{"compound": "NdTe3", "space_group": "Cmcm", "system": "sheet, 2 layers", "method": "HSE06+D3(BJ)", "theoretical band gap [eV]": 0.00}